PBEsol+D3(BJ) gives CaSn$_2$S$_3$ (P$\bar{3}$m1) (P = 3 GPa) a volume of 22 Å³ per atom.
r2SCAN gives AgAlTiTe$_4$ (I$\bar{4}$) a volume of 33 Å³ per atom.